Q: What does DFT-HSE06 give for a (11-20) slab of rhombohedral MgSc2Se (R-3m, rhombohedral) (5.4 Å thick film)?
A: The D(E) averaged from about 0.2 eV below to about 0.2 eV above EF is 0.780 states/eV per atom.

Task: estimate the r2SCAN+SOC result for the (110) surface of MgZr2Mo (P4/mmm) (4.8 Å film).
Answer: D(E) averaged from about 0.2 eV below to about 0.2 eV above EF 0.972 states/eV per atom